Crystal; Space group; System; Method; Remark; Result
monoclinic PbGeP2O8; C2/c, monoclinic; neutral Ge-site vacancy (V_Ge), periodic cell with 48 atoms; DFT-r2SCAN; -; "calculated widest gap near the Fermi level 4.083 eV; calculated gap between filled and empty levels 0.000 eV"
monoclinic Ni8IrTa2; C2/m, monoclinic; -; DFT-PBEsol; doubtful: the average over energy may be far from the value at the Fermi level itself, and can even change the other way; density of states within about 0.4 eV of the Fermi level 1.014 states/eV per atom
Ag3Te; P63/mmc; (0001) surface, 4.7 Å film; DFT-HSE06; -; ionization energy 4.2 eV
tetragonal Al2Cu2PdIrTi2; P-4m2, tetragonal; Au atom occupying a Pd lattice site (Au_Pd), 1-in-4 replacement; r2SCAN+rVV10; -; density of states within about 0.4 eV of the Fermi level 0.480 states/eV per atom
Sc2IrAl; P4/mmm; (110) surface, 9.3 Å film; DFT-r2SCAN; -; surface energy 1.5 J/m2
AgBr; -; (110) film, with a thickness of about 14 Å; HSEsol; -; calculated smallest direct gap 2.042 eV
monoclinic Ga2AlSi3P3; Cm, monoclinic; -; PET-OMat-S (machine-learned potential); -; energy of formation -0.3 eV/atom
monoclinic SnGe4Te5; Cm, monoclinic; (010) slab, thickness t = 8.4 Å; rev-vdW-DF2; -; calculated band gap 0.6 eV
tetragonal Zn2AuY3; P4/mmm, tetragonal; (110) slab, thickness t = 7.5 Å; PET-OMat-S (machine-learned potential); -; surface energy 0.9 J/m2
rhombohedral Al2W3Ti3; R32, rhombohedral; Cr atom occupying a W lattice site (Cr_W), 1-in-12 replacement; DFT-r2SCAN; -; "lattice constant a 7.115 Å; lattice constant c 8.573 Å; mean distance from the doped site to its 14 nearest neighbours 2.886 Å; change in volume per atom -0.805 %"
orthorhombic Al2BAs3; Imm2, orthorhombic; (010) slab, thickness t = 5.7 Å; GW (G0W0@r2SCAN); -; calculated band gap 1.1 eV
orthorhombic ZnNi8Si2; Immm, orthorhombic; -; MACE-MPA-0 (machine-learned potential); -; volume 11 Å³/atom
orthorhombic CdMgB4; Pmmm, orthorhombic; -; SevenNet-0 (machine-learned potential); -; volume 10 Å³/atom
orthorhombic VMoNb2S8; Pmm2, orthorhombic; -; PBEsol+DMFT; -; "largest lasting moment of a d shell in the paramagnet 0.744 μB; largest instantaneous moment of a d shell 1.895 μB"
Ba2AuCu; Fm-3m; (110) surface, 5.5 Å film; PET-OMAD-S (machine-learned potential); -; surface energy 0.3 J/m2
rhombohedral YKTe2; R-3m, rhombohedral; -; sX-LDA; -; calculated smallest direct gap 2.665 eV
monoclinic AgPd6Mn2; C2/m, monoclinic; -; PET-OMat-S (machine-learned potential); not the ground state; bulk modulus 124 GPa
hexagonal Mg4Ca3; P6_3/m, hexagonal; (0001) slab, thickness t = 8.2 Å; DFT (LDA); doubtful: it includes the strain energy of another functional's geometry; surface energy 0.7 J/m2
rhombohedral CsClF6; R-3m, rhombohedral; (11-20) slab, thickness t = 5.7 Å; PET-MAD-S 1.6 (machine-learned potential); -; surface energy 0.1 J/m2
rhombohedral InRh4Hf3; R-3m, rhombohedral; neutral Rh-site vacancy (V_Rh) (8-fold site), 32-atom supercell, elemental reference states; DFT-PBEsol; -; defect formation energy 1.5 eV
tetragonal Na2FrAsS4; I-42m, tetragonal; (100) slab, thickness t = 10.8 Å; DFT-PBEsol; -; calculated smallest direct gap 1.992 eV
orthorhombic AlRu2Ce2; Cmce, orthorhombic; (110) slab, thickness t = 10.1 Å; DFT-r2SCAN; doubtful: the cells may differ in a second way, such as a distortion that only some of them made, so their differences needn't come from the stated change; surface energy 1.2 J/m2
tetragonal Au5YMg4; P4/mmm, tetragonal; Zn atom occupying an Au lattice site (Zn_Au) (site 1 of 3), 1-in-20 replacement; DFT-PBEsol; -; substitution energy 0.9 eV
2Ha-TaSe2; -; C atom occupying a Se lattice site (C_Se), 1-in-16 replacement; r2SCAN+D3(BJ); -; "lattice constant a 3.446 Å; lattice constant c 12.96 Å; mean distance from the doped site to its 3 nearest neighbours 2.077 Å; change in volume per atom -0.071 %"